Calculations on Ti3Ge4Si2 in C222 with PET-MAD-S 1.6 (machine-learned potential) yield a lowest zone-center optical phonon frequency (negative if imaginary) of 105.3 cm^-1. With r²SCAN+D3(BJ), we obtain for monoclinic ZrS3 in P2_1/m (uniaxially strained by +3% along [010], zero transverse strain) a lowest zone-center optical phonon frequency (negative if imaginary) of 80.54 cm^-1. Calculations on monoclinic Mg2Al3GaO8 in Cm with HSE06 yield an Al–neighbour distance averaged over the 6 closest atoms of 1.921 angstrom and a Ga–neighbour distance averaged over the 6 closest atoms of 1.982 angstrom. Calculations on monoclinic Ni4LiCu in P2/m with r²SCAN yield an electronic DOS in a window of about ±0.4 eV centered on the Fermi energy of 0.868 states/eV per atom, a near-E_F spin polarization of -64.16 %, a frequency of the highest optical mode at Γ in the computed cell of 513.0 cm^-1, a highest spin moment of any atom of 0.684 μ_B and a mixing enthalpy with respect to P-3m1 Ni2Cu and P-3m1 Ni2Li of -25.51 meV atom⁻¹.